Computed values

crystal; symmetry; case; theory; remark; result
TaCu₂In; Fm-3m, no. 225; +1% biaxial strain parallel to (110); r2SCAN meta-GGA; -; "volumetric mass density 11.39 g/cm3; average nearest-neighbor distance 2.696 Å; minimum first-shell distance around Cu 2.696 Å; d_max from Cu to its first coordination shell 2.735 Å; lattice strain perpendicular to the (110) planes -0.989 %"
Nb₂S₅; C2/m, no. 12; -; MACE-MPA-0 (machine-learned potential); doubtful: it relaxed to a cell whose proportions differ from the given one's by over 8%; lowest optical phonon frequency at Γ (imaginary shown as negative) -77.44 cm-1